First-principles data

formula; symmetry; case; theory; result
GaInN₂; Pmc2₁; neutral vacancy on the Ga sublattice (VGa), Ga-rich; r2SCAN; unrelaxed formation energy 8.19 eV
C15b Ni₅Hf; -; neutral vacancy on the Hf sublattice (VHf), Hf-rich; r2SCAN; unrelaxed formation energy 5.79 eV
Cu2In2O5; Pna21; neutral In vacancy, site 4a at 0.21 0.29 0.39, In-rich; r2SCAN; unrelaxed formation energy 8.11 eV
tetragonal VLaO₄; I4₁/amd; neutral vacancy on the O sublattice (v_O), O-rich; r2SCAN; "unrelaxed formation energy 5.97 eV; change of net moment 0.0 μB"
Ni3PtSi4; P21/m; neutral Pt vacancy, Pt-rich; r2SCAN; unrelaxed formation energy 3.16 eV
Ni₉Mg₂Y; R3̄m; neutral vacancy on the Mg sublattice (VMg), Mg-rich; r2SCAN; unrelaxed formation energy 2.69 eV
SrTiGeO5; P21/c; neutral Ge vacancy, Ge-rich; r2SCAN; "unrelaxed formation energy 11.58 eV; change of net moment 2 μB"
Ni2ZrSb; P63/mmc; neutral Sb vacancy, Sb-rich; r2SCAN; unrelaxed formation energy 3.58 eV